Simulation summary

Q: What does PBEsol give for Mn on Zn's site in ZnInGaO4 [R3m] (ordered model, charge +3, 2 unpaired electrons) (remark: its small supercell probably lowers the symmetry)?
A: The distance from Mn to O (the 2 nearest O) is 1.72 Å, the stretching force constant between Mn and O (the 2 nearest O) is 19.2 eV/Å², the distance from Mn to O (the 3rd nearest O) is 1.74 Å, the stretching force constant between Mn and O (the 3rd nearest O) is 17.8 eV/Å², the distance from Mn to O (the 4th nearest O) is 1.80 Å and the stretching force constant between Mn and O (the 4th nearest O) is 9.6 eV/Å².